Calculated properties

CuNi<sub>3</sub>MgLa (space group R3m, No. 160); PBEsol; square-wire resistivity ρ (w = 8 nm, T = 300 K): 45.4 μΩ-cm
LaNi4Zn (space group P-6m2); PBEsol; square-wire resistivity ρ (w = 8 nm, T = 300 K): 33.0 μΩ-cm